DFT results

a-InGaZnO4 cooled at a rate of 3 × 10¹² K/s, O atom (bonded to 2 Ga and 1 Zn; 3.72 Å from the defect) at an O vacancy holding two H (charge +2; as one H on metal and a hydroxyl; the missing O was bonded to 2 In, 1 Ga and 1 Zn; nearest metals Ga at 1.9 Å, Zn at 2.1 Å, In at 2.3 Å, In at 2.5 Å and Zn at 3.3 Å) / DFT (r2SCAN) (remark: such values missed their lab check; a learned potential made the glass; the sign means little, as η is near 1) / C_Q (e²qQ/h) of ¹⁷O 3.20 MHz / electric-field-gradient (EFG) asymmetry η 0.93
splitting of Ti(CH3)Cl* into TiCl* and CH3* on Al-terminated γ-TiAl(110) / harmonic transition-state theory on r²SCAN+rVV10//rev-vdW-DF2 (remark: the same calculation in rev-vdW-DF2 missed its lab check on barriers; the energy of spin polarization is rev-vdW-DF2's; the slab's lower magnetic state isn't used) / lg(k_fwd/s⁻¹) at 200 °C 0.9 / lg(k_fwd/s⁻¹) at 300 °C 3.1 / lg(k_fwd/s⁻¹) at 400 °C 4.7 / log10 of the reverse rate coefficient in s⁻¹ per surface site at 300 °C, for unit coverages of the reacting species 9.5
quartz (O2Si) (P3221, trigonal), Ir_Si defect, charge 0, spin 3/2, about C1 symmetry, nucleus: Si with 4 O at 1.61 to 1.62 Å, 3.18 Å from the atom with the most spin / PBEsol on HSE06 geometries / Voronoi spin population of the atom 0.012 electrons
chlorine loss from adsorbed SiCl3F (SiCl3F* → SiCl2F* + Cl*) on the Mo/Si-terminated (110) slab of tetragonal MoSi2 / RPBE//rev-vdW-DF2 (remark: the saddle has no imaginary mode on a rigid slab; the barrier may be too low, as DFT didn't follow the whole path) / ETS − EIS, with the adsorbed reactant as initial state 0.38 eV / transition-state energy relative to the gas-phase reactant -0.01 eV